compound & symmetry & system & method & remark & result \\
\hline
S1 Sb3 Zr5(0001) & P6$_3$/mcm & Zr$_3$Sb$_3$-terminated, with Zr$_2$S beneath and, on the other side, Zr$_2$S-terminated, with Zr$_3$Sb$_3$ beneath & r2SCAN & - & average surface energy 1.28 J/m^2; mean tensile surface stress τ (in-plane average) 0.7 N/m \\
Cu1 Ir1 O4 & Cmmm & - & r2SCAN & - & minimum Ir–O interatomic distance 1.86 Å; minimum Cu–O interatomic distance 1.94 Å \\
Al2 As3 In1(101) & Cc & As-terminated, with InAl$_2$As beneath, from the bulk band edges & r2SCAN+rVV10 & - & electron affinity 3.69 eV \\
Br1 Cl1 H1 La1 & R3m & - & r2SCAN+rVV10 & - & E$_{exf}$ per unit area 12.1 meV/Å²; exfoliation energy per atom 43 meV/atom; ΔV$_{vac}$ across the monolayer 0.09 eV; layer thickness between outermost atomic planes 3.73 Å \\
Hf2In & I4/mmm & (101) surface, ending in half a plane of In over Hf & r2SCAN & - & surface energy γ 1.75 J/m^2 \\
Na2Ba2UO2S4 & P-1 & K on Ba's site & HSE06 & further charges may be stable & charge-state transition level (-1/0) referenced to the VBM 0.49 eV; charge-state transition level (-1/0) under the CBM 2.07 eV \\
O9 Sc1 V3(10$\bar{1}$) & C2/c & terminated by half a layer of O, with VO, O and O beneath, from the bulk band edges & HSE06 & - & ionisation energy 10.24 eV \\
Bi2 Br1 O4 Tb1 & P4/mmm & Tb vacancy, in the growth that favours it most & r2SCAN with HSE06 band edges & further charges may be stable & energy of defect formation with the Fermi level at the gap centre 4.90 eV \\
NaNd3GeS7 & P63 & (11-20) surface, ending in Nd over S, from the bulk band edges & r2SCAN & 4f levels left out & ionisation energy 4.77 eV \\
ordered Mg$_{0.25}$Hg$_{0.25}$Zn$_{0.5}$S & I$\bar{4}$2m & S vacancy & HSE06 & - & charge-state transition level (0/+2) referenced to the VBM 1.22 eV; charge-state transition level (0/+2) under the CBM 1.46 eV \\
InS (indium(II) sulfide) & P6$_3$/mmc & - & r2SCAN+rVV10 & - & E$_{exf}$ per unit area 15.2 meV/Å²; exfoliation energy per atom 49 meV/atom; exfoliation energy for a more favorable stacking order 15.6 meV/Å²; monolayer ionization energy 6.67 eV \\
anatase TiO2 & I41/amd & La on Ti's site & r2SCAN with HSE06 band edges & - & charge-state transition level (-1/0) referenced to the VBM 1.07 eV; charge-state transition level (-1/0) under the CBM 2.57 eV \\
ZnAl$_{0.25}$V$_{1.75}$O$_4$ & I4$_1$/a & random-alloy phase & r2SCAN+U & - & mixing energy 5.9 meV/atom; regular solution parameter Ω 0.187 eV per shared site; crystal density 5.10 g cm⁻³; (V − V$_{Vegard}$)/V$_{Vegard}$ 0.1 % \\
baddeleyite (zirconium(IV) oxide) & - & Sr atom occupying a Zr lattice site & HSE06 & the host may rearrange around Sr_Zr(0) & metastable charge-state transition level (0/+1) referenced to the VBM 0.17 eV; metastable charge-state transition level (0/+1) under the CBM 5.03 eV; metastable charge-state transition level (-1/0) referenced to the VBM 1.52 eV; metastable charge-state transition level (-1/0) under the CBM 3.69 eV \\
alpha-Si3N4 & P31c & interstitial Al & r2SCAN with HSE06 band edges & - & no. of unpaired e⁻ (charge +3) 0.00; no. of unpaired e⁻ (charge +2) 1; no. of unpaired e⁻ (charge +1) 0.00; no. of unpaired e⁻ (charge 0) 1; no. of unpaired e⁻ (charge -1) 0.00; no. of unpaired e⁻ (charge -2) 1 \\
Cu1 Ge1 Hf1 & I4/mmm & neutral Cu vacancy, Cu-rich & r2SCAN & - & formation energy of the unrelaxed defect 1.30 eV; ΔM$_{tot}$ 0.0 Bohr magnetons \\